With hybrid DFT (HSE06), we obtain for BaRhSbO6 in P312 a net spin moment of 0.22 Bohr magnetons per atom.

With r2SCAN+rVV10, we obtain for ScMnAsO in P4/nmm ((001)-plane biaxial strain: +1%, cell clamped out of plane) a net spin moment of 0.89 Bohr magnetons per atom.

With DFT-PBEsol, we obtain for W3Fe5 in P4/mmm (at p = 4.5 GPa) a net spin moment of 1.11 Bohr magnetons per atom.

Calculations on ErAuCu4 in F-43m ((001)-plane biaxial strain: +2.4%, cell clamped out of plane) with rMS-RPBEl yield a net spin moment of 0.46 Bohr magnetons per atom.

With AM05, we obtain for Cs2MoOBr5 in I4mm (+1.5% (001) biaxial strain) a net spin moment of 0.11 Bohr magnetons per atom.

With optB88-vdW, we obtain for Ti3Mn2Fe in P4/mmm a net spin moment of 0.15 Bohr magnetons per atom.

Calculations on MnCoNi4 in Pmm2 (at p = 20 GPa) with rVV10 yield a net spin moment of 0.89 Bohr magnetons per atom.

With MS0, we obtain for NiIr7 in Fm-3m a net spin moment of 0.29 Bohr magnetons per atom.

Calculations on Mo2TiS3Se3 in R3 (on the lattice of Zr2TiS3Se3) with rVV10 yield a net spin moment of 0.43 Bohr magnetons per atom.

With DFT-PBEsol, we obtain for Fe3CoPd2 in P4/mmm (lattice parameters set to Fe3CoNi2 values) a net spin moment of 1.36 Bohr magnetons per atom.

Calculations on Y2TiNbGe2 in P-4m2 (lattice parameters set to Sc2TiNbGe2 values) with BEEF-vdW yield a net spin moment of 0.00 Bohr magnetons per atom.

With DFT (r2SCAN), we obtain for Mg3Sc4Rh in P4/mmm (remark: doubtful) a net spin moment of 0.04 Bohr magnetons per atom.